DFT results

Compound & Case & Functional & Result \\
\hline
gas-phase oxidative addition of H2O to IrH(CO)3 to form IrH2(OH)(CO)3 & - & ωB97X-D3(BJ) & Hirshfeld charge on the Ir in the product 0.10 e \\
gas-phase oxidative addition IrCp(CO) + H2O → IrHCp(OH)(CO) & - & ωB97X-D3(BJ) & Hirshfeld charge on the Ir in the product 0.19 e \\
gas-phase SiH2Cl2 activation by Ir(acac)(CO)2 via oxidative addition to form IrH(SiHCl2)(acac)(CO)2 & acac: acetylacetonate & ωB97X-D3(BJ) & Hirshfeld charge on the Ir in the product 0.12 e \\
bimolecular gas-phase insertion step SiH2 + IrCl(CO)3 → Ir(SiH2Cl)(CO)3 & - & ωB97X-D3(BJ) & Hirshfeld charge on the Ir in the product -0.09 e; Hirshfeld charge on the Si in the product 0.19 e \\